{"compound": "a shorted capacitor of polar (Pca21) Hf0.5Zr0.5O2 (111) between Rh(111) electrodes", "system": "6 cation planes thick, ordered alloy, fcc Rh strained to fit the film, abrupt single-domain model, polarization counted from cubic fluorite, with 1/2 O removed and 1/2 N added for each outermost cation at its top interface, polarized away from the top interface", "method": "HSE06 band edges on the r²SCAN+rVV10 line-up", "remark": "this method missed its lab check", "Φ_n (P pointing away from the interface) [eV]": 2.29, "electron Schottky barrier height with polarization pointing toward the interface [eV]": 2.60, "hole Schottky barrier height with polarization pointing away from the interface [eV]": 3.46, "p-type Schottky barrier with polarisation pointing towards the interface [eV]": 3.15}
{"compound": "a shorted capacitor of polar (Pca21) ZrO2 (001) between IrAl(110) electrodes", "system": "8 cation planes thick, CsCl-type IrAl strained to fit the film, abrupt single-domain model, polarization counted from cubic fluorite", "method": "PBEsol on r²SCAN+rVV10 geometries", "remark": "the same calculation in HSE06 missed its lab check", "electron Schottky barrier height with polarization pointing toward the interface [eV]": 1.94}
{"compound": "a shorted capacitor of wurtzite Al0.67Sc0.33N (0001) between Mo(110) electrodes", "system": "8 cation planes thick, ordered alloy with zigzag chains of the rarer cation, bcc Mo strained to fit the film, abrupt single-domain model, with 1/3 N removed and 1/3 O added for each outermost cation at its top interface, polarized away from the top interface", "method": "r²SCAN+rVV10", "remark": "the same calculation in HSE06 missed its lab check", "Φ_n (P pointing away from the interface) [eV]": 1.06, "electron Schottky barrier height with polarization pointing toward the interface [eV]": 1.43, "hole Schottky barrier height with polarization pointing away from the interface [eV]": 2.31, "p-type Schottky barrier with polarisation pointing towards the interface [eV]": 1.94}
{"compound": "shorted capacitor of wurtzite Al0.67Sc0.33N (0001) on Mo(110) and under Ti-ended TiN(111)", "system": "8 cation planes thick, ordered alloy with zigzag chains of the rarer cation, bcc Mo and rock-salt TiN strained to fit the film, abrupt single-domain model, polarized away from the top interface", "method": "r²SCAN+rVV10", "remark": "the same calculation in HSE06 missed its lab check; the top electrode is strained by up to 5.6%", "Φ_n (P pointing away from the interface) [eV]": 0.68, "electron Schottky barrier height with polarization pointing toward the interface [eV]": 1.45, "hole Schottky barrier height with polarization pointing away from the interface [eV]": 2.68, "p-type Schottky barrier with polarisation pointing towards the interface [eV]": 1.91}
{"compound": "P4mm PbTiO3(001) slab between two RuO2-terminated SrRuO3(001) electrodes held at the same potential", "system": "PbO-terminated film of 17 cation planes between cubic perovskite SrRuO3 electrodes strained to fit it, abrupt single-domain, a full Ca layer substituting the film's top terminal cations, P pointing toward the bottom electrode", "method": "PBEsol on r²SCAN+rVV10 geometries", "remark": "the same calculation in HSE06 missed its lab check; sensitive to spin; a band edge is near the Fermi level in r2SCAN+rVV10, so carriers may spill into the film", "Φ_n (P pointing away from the interface) [eV]": 1.18, "electron Schottky barrier height with polarization pointing toward the interface [eV]": -0.08, "hole Schottky barrier height with polarization pointing away from the interface [eV]": 0.44, "p-type Schottky barrier with polarisation pointing towards the interface [eV]": 1.70}
{"compound": "a shorted capacitor of polar (Pca21) Hf0.5Zr0.5O2 (001) between Ni(110) electrodes", "system": "8 cation planes thick, ordered alloy, fcc Ni strained to fit the film, abrupt single-domain model, polarization counted from cubic fluorite", "method": "LDA on r²SCAN+rVV10 geometries", "remark": "the same calculation in HSE06 missed its lab check", "electron Schottky barrier height with polarization pointing toward the interface [eV]": 2.37, "p-type Schottky barrier with polarisation pointing towards the interface [eV]": 1.64}
{"compound": "orthorhombic (Pca2_1) ZrO2(001) ferroelectric capacitor with Mo(110) electrodes at zero bias", "system": "8 cation planes, bcc Mo electrodes strained to the film, abrupt interfaces, single domain, P relative to cubic fluorite, top interface with 1/2 O removed and 1/2 N added per outermost cation, P pointing toward the top interface", "method": "PBEsol on r²SCAN+rVV10 geometries", "remark": "the same calculation in HSE06 missed its lab check", "Φ_n (P pointing away from the interface) [eV]": 1.12, "electron Schottky barrier height with polarization pointing toward the interface [eV]": 0.51, "hole Schottky barrier height with polarization pointing away from the interface [eV]": 2.75, "p-type Schottky barrier with polarisation pointing towards the interface [eV]": 3.36}
{"compound": "a shorted capacitor of tetragonal (P4mm) KNbO3 (001) between SrO-ended SrMoO3(001) electrodes", "system": "17 cation planes thick, ending in NbO2, cubic perovskite SrMoO3 strained to fit the film, started as one domain, polarity named as it started", "method": "PBEsol on r²SCAN+rVV10 geometries", "remark": "the same calculation in HSE06 missed its lab check; the film split into two opposed domains, so its polarization and field are only means; sensitive to the k-mesh; carriers spilled into the film in r2SCAN+rVV10, so barriers and fields reflect a pinned band edge, not the interface; rough, as the potential in the film isn't linear", "Φ_n (P pointing away from the interface) [eV]": -0.41, "electron Schottky barrier height with polarization pointing toward the interface [eV]": -0.41, "hole Schottky barrier height with polarization pointing away from the interface [eV]": 1.93, "p-type Schottky barrier with polarisation pointing towards the interface [eV]": 1.94}
{"compound": "orthorhombic (Pca2_1) Hf0.5Zr0.5O2(111) ferroelectric capacitor with Ru(0001) electrodes at zero bias", "system": "6 cation planes thick, ordered alloy, hcp Ru strained to fit the film, abrupt single-domain model, polarization counted from cubic fluorite, with Mg in place of all the outermost cations and 1 O removed for each outermost cation at its top interface, polarized toward the top interface", "method": "PBEsol with a finer k-mesh on r²SCAN+rVV10 geometries", "remark": "the same calculation in HSE06 missed its lab check", "Φ_n (P pointing away from the interface) [eV]": 1.46, "electron Schottky barrier height with polarization pointing toward the interface [eV]": 2.00, "hole Schottky barrier height with polarization pointing away from the interface [eV]": 2.47, "p-type Schottky barrier with polarisation pointing towards the interface [eV]": 1.94}
{"compound": "MFM capacitor at 0 V (ferroelectric: Pca21 Hf0.5Zr0.5O2 (111), both electrodes: Pt (111))", "system": "thickness = 8 cation planes, ordered alloy configuration, misfit strain applied to the fcc Pt electrodes, abrupt interfaces and a single domain assumed, polarization w.r.t. nonpolar cubic fluorite", "method": "PBEsol with a finer k-mesh on r²SCAN+rVV10 geometries", "remark": "the same calculation in HSE06 missed its lab check; an electrode reconstructed", "Φ_n (P pointing away from the interface) [eV]": 2.12, "electron Schottky barrier height with polarization pointing toward the interface [eV]": 2.11, "hole Schottky barrier height with polarization pointing away from the interface [eV]": 1.90, "p-type Schottky barrier with polarisation pointing towards the interface [eV]": 1.91}
{"compound": "tetragonal-phase (P4mm) BaTiO3 (001) capacitor with a SrO-ended SrRuO3(001) lower electrode and a Pd(001) upper electrode, shorted", "system": "17 cation planes, TiO2-terminated, cubic perovskite SrRuO3 and fcc Pd electrodes strained to the film, abrupt single-domain model, P down after spontaneous switching from P up", "method": "TASK on r²SCAN+rVV10 geometries", "remark": "the same calculation in HSE06 missed its lab check; sensitive to spin; a band edge is near the Fermi level in r2SCAN+rVV10, so carriers may spill into the film", "Φ_n (P pointing away from the interface) [eV]": 0.65, "electron Schottky barrier height with polarization pointing toward the interface [eV]": 0.32, "hole Schottky barrier height with polarization pointing away from the interface [eV]": 1.97, "p-type Schottky barrier with polarisation pointing towards the interface [eV]": 2.30}
{"compound": "Al(001)/P4mm-PbZr0.5Ti0.5O3(001)/Al(001) junction in short circuit", "system": "16 cation planes thick, ending in (Zr,Ti)O2 below and PbO above, ordered alloy, fcc Al strained to fit the film, abrupt single-domain model, polarized toward the top interface", "method": "HSE06 band edges on the r²SCAN+rVV10 line-up", "remark": "this method missed its lab check; an electrode reconstructed; carriers spilled into the film in r2SCAN+rVV10, so barriers and fields reflect a pinned band edge, not the interface", "Φ_n (P pointing away from the interface) [eV]": 0.06, "electron Schottky barrier height with polarization pointing toward the interface [eV]": 1.13, "hole Schottky barrier height with polarization pointing away from the interface [eV]": 3.46, "p-type Schottky barrier with polarisation pointing towards the interface [eV]": 2.39}
{"compound": "a shorted capacitor of tetragonal (P4mm) KNbO3 (001) between Ni-ended NiAl(001) electrodes", "system": "16 cation planes thick, ending in NbO2 below and KO above, CsCl-type NiAl strained to fit the film, abrupt single-domain model, polarized toward the top interface, reached by spontaneous reversal from the opposite polarity", "method": "r²SCAN+rVV10", "remark": "the same calculation in HSE06 missed its lab check; sensitive to the k-mesh; carriers spilled into the film in r2SCAN+rVV10, so barriers and fields reflect a pinned band edge, not the interface", "Φ_n (P pointing away from the interface) [eV]": 0.02, "electron Schottky barrier height with polarization pointing toward the interface [eV]": -0.14, "hole Schottky barrier height with polarization pointing away from the interface [eV]": 1.96, "p-type Schottky barrier with polarisation pointing towards the interface [eV]": 2.12}
{"compound": "a shorted capacitor of polar (Pca21) ZrO2 (001) between Ti-ended TiN(111) electrodes", "system": "8 cation planes thick, rock-salt TiN strained to fit the film, abrupt single-domain model, polarization counted from cubic fluorite, with 1/2 F added for each outermost cation at its top interface, polarized away from the top interface", "method": "HSE06 band edges on the r²SCAN+rVV10 line-up", "remark": "this method missed its lab check; a band edge is near the Fermi level in r2SCAN+rVV10, so carriers may spill into the film; electrons in the film probably pin an interface's barrier", "Φ_n (P pointing away from the interface) [eV]": 1.16, "electron Schottky barrier height with polarization pointing toward the interface [eV]": 0.66, "hole Schottky barrier height with polarization pointing away from the interface [eV]": 4.41, "p-type Schottky barrier with polarisation pointing towards the interface [eV]": 4.91}
{"compound": "orthorhombic (Pca2_1) ZrO2(001) ferroelectric capacitor with W(110) electrodes at zero bias", "system": "abrupt single-domain model, 10 cation planes across the film, bcc W lattice-matched to the film by strain, cubic fluorite as the polarization reference", "method": "PBEsol with a finer k-mesh on r²SCAN+rVV10 geometries", "remark": "the same calculation in HSE06 missed its lab check", "Φ_n (P pointing away from the interface) [eV]": 1.34, "electron Schottky barrier height with polarization pointing toward the interface [eV]": 1.63, "hole Schottky barrier height with polarization pointing away from the interface [eV]": 2.50, "p-type Schottky barrier with polarisation pointing towards the interface [eV]": 2.20}
{"compound": "capacitor at V = 0 (film: wurtzite AlN (0001), both electrodes: TiN (111) with Ti termination)", "system": "8 cation planes thick, rock-salt TiN strained to fit the film, abrupt single-domain model, with 1/3 N removed for each outermost cation at its top interface, polarized toward the top interface", "method": "PBEsol with a finer k-mesh on r²SCAN+rVV10 geometries", "remark": "the same calculation in HSE06 missed its lab check; sensitive to spin", "Φ_n (P pointing away from the interface) [eV]": 1.82, "electron Schottky barrier height with polarization pointing toward the interface [eV]": 1.51, "hole Schottky barrier height with polarization pointing away from the interface [eV]": 2.40, "p-type Schottky barrier with polarisation pointing towards the interface [eV]": 2.70}
{"compound": "ferroelectric orthorhombic (Pca2_1) Hf0.5Zr0.5O2(001) sandwiched between RuAl(110) electrodes under short-circuit conditions", "system": "10-cation-layer film, cation-ordered, RuAl electrodes (CsCl structure) strained to the film's lattice, monodomain, sharp interfaces, polarization referenced to the cubic fluorite phase", "method": "PBEsol with a finer k-mesh on r²SCAN+rVV10 geometries", "remark": "the same calculation in HSE06 missed its lab check", "Φ_n (P pointing away from the interface) [eV]": 1.39, "electron Schottky barrier height with polarization pointing toward the interface [eV]": 1.43, "hole Schottky barrier height with polarization pointing away from the interface [eV]": 2.65, "p-type Schottky barrier with polarisation pointing towards the interface [eV]": 2.60}
{"compound": "orthorhombic (Pca2_1) HfO2(111) ferroelectric capacitor with Ru(0001) electrodes at zero bias", "system": "6 cation planes thick, hcp Ru strained to fit the film, abrupt single-domain model, polarization counted from cubic fluorite, with 1/2 O removed and 1/2 F added for each outermost cation at its top interface, polarized away from the top interface", "method": "RPBE on r²SCAN+rVV10 geometries", "remark": "the same calculation in HSE06 missed its lab check", "Φ_n (P pointing away from the interface) [eV]": 1.72, "electron Schottky barrier height with polarization pointing toward the interface [eV]": 2.17, "hole Schottky barrier height with polarization pointing away from the interface [eV]": 2.83, "p-type Schottky barrier with polarisation pointing towards the interface [eV]": 2.38}
{"compound": "short-circuited Cu(111)/wurtzite ZnO(0001)/Cu(111) capacitor", "system": "8-cation-layer film, fcc Cu electrodes strained to the film's lattice, monodomain, sharp interfaces", "method": "LDA on r²SCAN+rVV10 geometries", "remark": "the same calculation in HSE06 missed its lab check; sensitive to the k-mesh; a band edge is near the Fermi level in r2SCAN+rVV10, so carriers may spill into the film", "Φ_n (P pointing away from the interface) [eV]": -0.51, "electron Schottky barrier height with polarization pointing toward the interface [eV]": -0.11, "hole Schottky barrier height with polarization pointing away from the interface [eV]": 1.26, "p-type Schottky barrier with polarisation pointing towards the interface [eV]": 0.86}
{"compound": "Pt(001)/P4mm-BaTiO3(001)/Pt(001) junction in short circuit", "system": "17 cation planes, BaO termination, platinum (fcc) strained to fit the film, abrupt single-domain model, calcium replacing every outermost cation at the top interface, polarization pointing away from the top", "method": "PBEsol on r²SCAN+rVV10 geometries", "remark": "the same calculation in HSE06 missed its lab check", "Φ_n (P pointing away from the interface) [eV]": 0.76, "electron Schottky barrier height with polarization pointing toward the interface [eV]": 0.94, "hole Schottky barrier height with polarization pointing away from the interface [eV]": 1.07, "p-type Schottky barrier with polarisation pointing towards the interface [eV]": 0.89}
{"compound": "tetragonal-phase (P4mm) BaTiO3 (001) capacitor with a SrO-ended SrRuO3(001) lower electrode and an Au(001) upper electrode, shorted", "system": "17 cation planes with TiO2 terminal layers, cubic perovskite SrRuO3 plus fcc Au taking the film's in-plane lattice constant, abrupt single-domain, negative polarization bound charge at the top interface", "method": "spin-polarized r²SCAN+rVV10 on geometries relaxed without spin", "remark": "the same calculation in HSE06 missed its lab check; sensitive to the k-mesh; a band edge is near the Fermi level in r2SCAN+rVV10, so carriers may spill into the film", "Φ_n (P pointing away from the interface) [eV]": 0.15, "electron Schottky barrier height with polarization pointing toward the interface [eV]": 0.11, "hole Schottky barrier height with polarization pointing away from the interface [eV]": 2.08, "p-type Schottky barrier with polarisation pointing towards the interface [eV]": 2.12}
{"compound": "capacitor at V = 0 (film: wurtzite ZnO (0001), both electrodes: VN (111) with N termination)", "system": "film: 8 cation layers, single domain, electrodes: cubic (B1) VN strained to film, interfaces: abrupt", "method": "RPBE on r²SCAN+rVV10 geometries", "remark": "the same calculation in HSE06 missed its lab check; an electrode reconstructed; a band edge is near the Fermi level in r2SCAN+rVV10, so carriers may spill into the film", "Φ_n (P pointing away from the interface) [eV]": 0.88, "electron Schottky barrier height with polarization pointing toward the interface [eV]": 0.18, "hole Schottky barrier height with polarization pointing away from the interface [eV]": 0.04, "p-type Schottky barrier with polarisation pointing towards the interface [eV]": 0.74}
{"compound": "short-circuited Pt(111)/wurtzite AlN(0001)/Pt(111) capacitor", "system": "8 cation planes thick, fcc Pt strained to fit the film, single domain, with 1/3 O added for each outermost cation at its top interface, polarized toward the top interface", "method": "HSE06 band edges on the r²SCAN+rVV10 line-up", "remark": "this method missed its lab check; an electrode reconstructed; an interface reacted", "Φ_n (P pointing away from the interface) [eV]": 3.54, "electron Schottky barrier height with polarization pointing toward the interface [eV]": 2.23, "hole Schottky barrier height with polarization pointing away from the interface [eV]": 2.09, "p-type Schottky barrier with polarisation pointing towards the interface [eV]": 3.40}
{"compound": "short-circuited Pt(111)/wurtzite Al0.67Sc0.33N(0001)/Pt(111) capacitor", "system": "8 cation planes thick, ordered alloy with zigzag chains of the rarer cation, fcc Pt strained to fit the film, single domain, with 1/3 F added for each outermost cation at its top interface, polarized toward the top interface", "method": "RPBE on r²SCAN+rVV10 geometries", "remark": "the same calculation in HSE06 missed its lab check", "Φ_n (P pointing away from the interface) [eV]": 1.53, "electron Schottky barrier height with polarization pointing toward the interface [eV]": 0.80, "hole Schottky barrier height with polarization pointing away from the interface [eV]": 1.20, "p-type Schottky barrier with polarisation pointing towards the interface [eV]": 1.94}
{"compound": "capacitor at V = 0 (film: wurtzite Al0.67Sc0.33N (0001), both electrodes: TiN (111) with Ti termination)", "system": "8 cation planes thick, ordered alloy with zigzag chains of the rarer cation, rock-salt TiN strained to fit the film, single domain, with Si in place of all the outermost cations at its top interface, polarized away from the top interface", "method": "RPBE on r²SCAN+rVV10 geometries", "remark": "the same calculation in HSE06 missed its lab check; the electrode is strained by up to 5.6%; an interface reacted; carriers spilled into the film in r2SCAN+rVV10, so barriers and fields reflect a pinned band edge, not the interface", "Φ_n (P pointing away from the interface) [eV]": -0.41, "electron Schottky barrier height with polarization pointing toward the interface [eV]": 1.74, "hole Schottky barrier height with polarization pointing away from the interface [eV]": 3.59, "p-type Schottky barrier with polarisation pointing towards the interface [eV]": 1.45}
{"compound": "a shorted capacitor of polar (Pca21) Hf0.5Zr0.5O2 (001) between Ti-ended TiN(111) electrodes", "system": "8 cation planes thick, ordered alloy, rock-salt TiN strained to fit the film, abrupt single-domain model, polarization counted from cubic fluorite, with 1/2 H added for each outermost cation at its top interface, polarized toward the top interface", "method": "RPBE on r²SCAN+rVV10 geometries", "remark": "the same calculation in HSE06 missed its lab check", "Φ_n (P pointing away from the interface) [eV]": 0.88, "electron Schottky barrier height with polarization pointing toward the interface [eV]": 1.33, "hole Schottky barrier height with polarization pointing away from the interface [eV]": 3.29, "p-type Schottky barrier with polarisation pointing towards the interface [eV]": 2.84}
{"compound": "tetragonal-phase (P4mm) PbTiO3 (001) capacitor with a SrO-ended SrRuO3(001) lower electrode and an Al(001) upper electrode, shorted", "system": "17 cation planes with TiO2 terminal layers, cubic perovskite SrRuO3 plus fcc Al taking the film's in-plane lattice constant, abrupt single-domain, negative polarization bound charge at the top interface", "method": "RPBE on r²SCAN+rVV10 geometries", "remark": "the same calculation in HSE06 missed its lab check; an electrode reconstructed; carriers spilled into the film in r2SCAN+rVV10, so barriers and fields reflect a pinned band edge, not the interface", "Φ_n (P pointing away from the interface) [eV]": -0.12, "electron Schottky barrier height with polarization pointing toward the interface [eV]": -0.17, "hole Schottky barrier height with polarization pointing away from the interface [eV]": 1.85, "p-type Schottky barrier with polarisation pointing towards the interface [eV]": 1.91}
{"compound": "WZ GaN(0001) between Mo-terminated MoN(0001) plates with no voltage across them", "system": "8 cation planes thick, NiAs-type MoN strained to fit the film, single domain", "method": "PBEsol in Quantum ESPRESSO on r²SCAN+rVV10 geometries", "remark": "the same calculation in HSE06 missed its lab check; an interface reacted; a band edge is near the Fermi level in r2SCAN+rVV10, so carriers may spill into the film; in GaN, electron barriers came out too high and hole barriers too low", "Φ_n (P pointing away from the interface) [eV]": -0.35, "electron Schottky barrier height with polarization pointing toward the interface [eV]": 0.20, "hole Schottky barrier height with polarization pointing away from the interface [eV]": 2.26, "p-type Schottky barrier with polarisation pointing towards the interface [eV]": 1.71}